{"compound": "hexagonal B2Nb", "space_group": "P6/mmm, hexagonal", "system": "fluorine trapped by the boron vacancy, F at a site neighboring 1 B", "method": "RPBE on rescaled r²SCAN geometries", "remark": "not checked against measurements; the real crystal is probably full of vacancies, unlike this ideal one", "interstitial F–vacancy binding energy without zero-point correction (positive = attractive) [eV]": 2.21, "F–vacancy binding energy (relative to interstitial F, positive for attraction, with r2SCAN ZPE correction) [eV]": 2.22}
{"compound": "hexagonal Si3Ti5", "space_group": "P6_3/mcm, hexagonal", "system": "fluorine trapped by the silicon vacancy, F at a site neighboring 3 Ti", "method": "RPBE on rescaled r²SCAN geometries", "remark": "not checked against measurements", "interstitial F–vacancy binding energy without zero-point correction (positive = attractive) [eV]": 0.26, "F–vacancy binding energy (relative to interstitial F, positive for attraction, with r2SCAN ZPE correction) [eV]": 0.25}